Computed values

TaNi3 [Pmmn], +2% uniaxial strain along [100] | EAM (force field) | energy difference ΔE with respect to the unstrained lattice 3.674 meV per atom | uniaxial stress (tension positive) 5.037 GPa
PbGeTe<sub>6</sub> [P4/mmm, No. 123], biaxially strained by +2.4% in the (110) plane | r2SCAN (remark: doubtful) | energy difference ΔE with respect to the unstrained lattice 5.349 meV per atom
Ti<sub>4</sub>CuAl [P4/mmm, No. 123], biaxially strained by +0.75% in the (110) plane | MACE-MPA-0 (machine-learned potential) | energy difference ΔE with respect to the unstrained lattice 0.636 meV per atom | average in-plane stress (σ<sub>xx</sub> + σ<sub>yy</sub>)/2 (tensile > 0) 0.826 GPa
CuBi<sub>2</sub>S<sub>3</sub>F [P2<sub>1</sub>/m, No. 11], uniaxial strain ∥ [010]: +2%, transverse dimensions constant | PBEsol | energy difference ΔE with respect to the unstrained lattice 1.000 meV per atom | uniaxial stress (tension positive) 1.048 GPa
W<sub>7</sub>Co<sub>6</sub> [R-3m, No. 166], biaxially strained by +2.4% in the (10-10) plane | EAM (force field) | energy difference ΔE with respect to the unstrained lattice 17.82 meV per atom | average in-plane stress (σ<sub>xx</sub> + σ<sub>yy</sub>)/2 (tensile > 0) 8.188 GPa
Ag<sub>4</sub>Sn [C2/m, No. 12], biaxially strained by +2.4% in the (100) plane | MACE-MPA-0 (machine-learned potential) (remark: doubtful) | energy difference ΔE with respect to the unstrained lattice 3.346 meV per atom | average in-plane stress (σ<sub>xx</sub> + σ<sub>yy</sub>)/2 (tensile > 0) 1.055 GPa
LaOsAl<sub>4</sub> [Pmma, No. 51], biaxially strained by +2.4% in the (010) plane | r2SCAN (remark: doubtful) | energy difference ΔE with respect to the unstrained lattice 9.931 meV per atom
HfSnO<sub>4</sub> [Pmn2<sub>1</sub>, No. 31], uniaxial strain ε = +3% along [001] | LDA | energy difference ΔE with respect to the unstrained lattice 3.698 meV per atom | uniaxial stress (tension positive) 3.457 GPa
Mg<sub>4</sub>La<sub>2</sub>AuAg [Amm2, No. 38], biaxially strained by +1.2% in the (010) plane | PET-MAD-S 1.6 (machine-learned potential) | energy difference ΔE with respect to the unstrained lattice 1.333 meV per atom | average in-plane stress (σ<sub>xx</sub> + σ<sub>yy</sub>)/2 (tensile > 0) 0.659 GPa
ordered Ge<sub>1.5</sub>Si<sub>1.5</sub>N<sub>4</sub> [R3, No. 146], uniaxial strain ε = +3% along [0001] | PBEsol | energy difference ΔE with respect to the unstrained lattice 11.25 meV per atom | uniaxial stress (tension positive) 11.75 GPa
antiperovskite Ca3SnO [Pm-3m], +1.5% biaxial strain in the (110) plane | OFR2 | energy difference ΔE with respect to the unstrained lattice 3.415 meV per atom | average in-plane stress (σ<sub>xx</sub> + σ<sub>yy</sub>)/2 (tensile > 0) 2.131 GPa
Hg<sub>2</sub>MgSTe<sub>2</sub> [I-4m2, No. 119], biaxially strained by -0.5% in the (110) plane | PBEsol | energy difference ΔE with respect to the unstrained lattice 0.189 meV per atom | average in-plane stress (σ<sub>xx</sub> + σ<sub>yy</sub>)/2 (tensile > 0) -0.188 GPa
Gd<sub>2</sub>NiZn<sub>3</sub> [Pmm2, No. 25], uniaxial strain ε = +1.5% along [010] | PET-OMat-S (machine-learned potential) | energy difference ΔE with respect to the unstrained lattice 1.088 meV per atom | uniaxial stress (tension positive) 1.215 GPa
Hg5STe4 [Imm2], +3% biaxial strain in the (010) plane | PET-OMAD-S (machine-learned potential) | energy difference ΔE with respect to the unstrained lattice 11.59 meV per atom | average in-plane stress (σ<sub>xx</sub> + σ<sub>yy</sub>)/2 (tensile > 0) 1.851 GPa
MgBeSi<sub>2</sub>As<sub>4</sub> [I-4, No. 82], biaxially strained by -2% in the (001) plane | MACE-MPA-0 (machine-learned potential) | energy difference ΔE with respect to the unstrained lattice 4.819 meV per atom | average in-plane stress (σ<sub>xx</sub> + σ<sub>yy</sub>)/2 (tensile > 0) -1.768 GPa
Sr<sub>2</sub>PbB<sub>3</sub>P<sub>3</sub>O<sub>15</sub> [C2, No. 5], uniaxial strain ε = +3% along [100] | r2SCAN | energy difference ΔE with respect to the unstrained lattice 3.963 meV per atom | uniaxial stress (tension positive) 3.745 GPa